Computed values

Task: estimate the ωB97X-D3(BJ) result for the ligand redistribution GeH4(g) + AlI3(g) → GeH3I(g) + AlHI2(g).
Answer: Ge-I bond length in the first product (bond formed by the reaction) 2.49 Å, Mayer bond order of the new Ge-I bond in the first product 1.04, Hirshfeld charge of Ge in the first product 0.27 e, Al-H distance (new bond, second product) 1.57 Å, BO_Mayer(Al–H) of the new bond in product 2 0.96 and net charge on Al in the second product from Hirshfeld population analysis 0.41 e